Computed values

AgH$_{4}$WNSe$_{4}$ in I$\bar{4}$ was studied in r²SCAN+D3(BJ), where its effective mass of electrons equals 2.09 mₑ. C$_{6}$H$_{4}$BCl$_{3}$N$_{2}$Se in C2/m (at 4.5 GPa) was studied in r²SCAN+rVV10, where its effective mass of electrons equals 2.33 mₑ. Mg$_{2}$Sc$_{2}$O$_{5}$ in P6$_{3}$/mmc was studied in hybrid DFT (HSE06), where its effective mass of electrons equals 0.77 mₑ. SrPbSn$_{2}$O$_{6}$ in I$\bar{4}$2m was studied in LAK, where its effective mass of electrons equals 0.38 mₑ. Within DFT (r2SCAN), Sr$_{4}$N$_{2}$FCl in R$\bar{3}$m is found to have an effective mass of electrons of 0.39 mₑ. CdAl$_{2}$O$_{4}$ in Imma (+1.5% biaxial strain in the (001) plane) was studied in hybrid DFT (HSE06), where its effective mass of electrons equals 0.31 mₑ. orthorhombic SrSnO3 in Pnma (+3.6% shear strain between [001] and [010]) was studied in r²SCAN+D3(BJ)-ATM, where its effective mass of electrons equals 0.36 mₑ. NaScO$_{2}$ in R$\bar{3}$m (on the lattice of NaYbO2) was studied in DFT (r2SCAN), where its effective mass of electrons equals 1.43 mₑ. Within r²SCAN+rVV10, C$_{16}$H$_{4}$Cl$_{4}$N$_{4}$ in P$\bar{1}$ is found to have an effective mass of electrons of 3.31 mₑ. PbZn$_{4}$SSe$_{4}$ in I$\bar{4}$m2 was studied in DFT-PBEsol, where its effective mass of electrons equals 0.46 mₑ. MgGa2Se4 in P-42m (on the lattice of MgIn2Se4) was studied in hybrid DFT (HSE06), where its effective mass of electrons equals 0.17 mₑ. Within rev-vdW-DF2, HfSn$_{2}$S$_{6}$ in P$\bar{3}$1m is found to have an effective mass of electrons of 0.43 mₑ. Within DFT (r2SCAN), MgCN$_{2}$ in P6$_{3}$/mmc is found to have an effective mass of electrons of 0.74 mₑ. N-Nb$_{2}$O$_{5}$ in C2/m (+3% biaxial strain in the (100) plane) was studied in DFT (r2SCAN), where its effective mass of electrons equals 0.69 mₑ. Experimentally, unstrained Nb2O5 (phase not stated) has an electron mass of 3 m_e (density-of-states). Within DFT-PBEsol, Cs$_{4}$WO$_{5}$ in I4 is found to have an effective mass of electrons of 0.50 mₑ. PbSnTe2 in P-1 was studied in r²SCAN+rVV10, where its effective mass of electrons equals 0.19 mₑ. Within r²SCAN+D3(BJ), C2Br6Zn in P21/c (at 2 GPa) is found to have an effective mass of electrons of 0.93 mₑ. Within HSE06+D3, C4H10NO5Re in Pca21 (at 1.5 GPa) (remark: doubtful) is found to have an effective mass of electrons of 8.79 mₑ. C$_{4}$Se$_{6}$ in P2$_{1}$/c was studied in PBEsol+D3(BJ), where its effective mass of electrons equals 1.24 mₑ. Within DFT-PBEsol, GaAl4BP6 in Cm (+1% uniaxial strain along [010]) is found to have an effective mass of electrons of 0.38 mₑ. HgO in P3221 (-0.75% biaxial strain in the (10-10) plane) was studied in r²SCAN-L, where its effective mass of electrons equals 1.92 mₑ. Within r²SCAN+D3(BJ), BaP2O4H4 in Ccce (-0.5% uniaxial strain along [001]) is found to have an effective mass of electrons of 0.72 mₑ. anosovite-type Ta$_{3}$N$_{5}$ (+1% biaxial strain in the (100) plane) was studied in DFT-PBEsol, where its effective mass of electrons equals 0.39 mₑ. tetragonal barium strontium hafnium oxide (BaSrHf2O6) in P4/mmm, no. 123 was studied in mBJ, where its effective mass of electrons equals 0.55 mₑ. Within r²SCAN+D3(BJ), Ga7AlSe5S3 in P3m1 (+4.5% shear strain between [1-100] and [11-20]) is found to have an effective mass of electrons of 0.52 mₑ. Within DFT (r2SCAN), Ga2STe2 in Imm2 (+1.5% biaxial strain in the (100) plane, other dimensions held) (remark: doubtful) is found to have an effective mass of electrons of 0.20 mₑ. Within DFT (r2SCAN), B2 CsBr (-0.8% biaxial strain in the (110) plane) is found to have an effective mass of electrons of 0.32 mₑ. Within DFT-PBEsol, Ba$_{4}$AgGaO$_{6}$ in Cmcm (at 20 GPa) is found to have an effective mass of electrons of 0.62 mₑ. Within HSE06+D3, C$_{2}$H$_{4}$S$_{2}$ in Pna2$_{1}$ (+1.5% shear strain between [010] and [100]) (remark: doubtful: the cell may not be fully relaxed) is found to have an effective mass of electrons of 2.41 mₑ. Li$_{6}$PO$_{5}$I in F$\bar{4}$3m (+1% biaxial strain in the (001) plane) was studied in MS0, where its effective mass of electrons equals 0.53 mₑ. Within PBEsol+SOC, In$_{2}$CN$_{2}$O$_{2}$ in P$\bar{3}$m1 is found to have an effective mass of electrons of 0.41 mₑ. Sr$_{2}$HfTiO$_{6}$ in I4/m (+3% shear strain between [001] and [110]) was studied in DFT-PBEsol (remark: doubtful), where its effective mass of electrons equals 0.76 mₑ.